Computed values

Compound  Space group  Case  Method  Result
Mo2SnO8  P-31c  -  HSE06  computed minimum direct band gap 5.10 eV; bandgap calculated with spin–orbit coupling (SOC) 5.06 eV
PoO4Te  C2/c  -  r2SCAN+rVV10  computed E_gap 3.08 eV
monoclinic BaCO3  -  -  r2SCAN+rVV10  net spin moment 0.00 μB/atom
V2LiTe3  P6322  -  r2SCAN+rVV10  ρ 6.04 g cm⁻³; E_hull (compound itself excluded from the hull) 15 meV/atom; atomisation energy per atom 3.90 eV/atom; DOS at the Fermi level 0.13 per eV per atom
AlW2GeB2  Amm2  -  PBEsol  heat of formation -0.16 eV/atom
NiIr2  Immm  (110) surface  RPBE  adsorption energy of atomic hydrogen at the GGA-RPBE level -0.37 eV; DFT-RPBE OOH adsorption energy 3.83 eV; E_ads(H) − E_ads(OOH) (RPBE) -4.20 eV
PtReHf2  Fm-3m  -  r²SCAN  shear modulus 66 GPa; tensile modulus 178 GPa
Cd7Mg16Bi2Te23  P1  -  HSEsol  bandgap calculated with spin–orbit coupling (SOC) 0.94 eV; E_hull (compound itself excluded from the hull) 55 meV/atom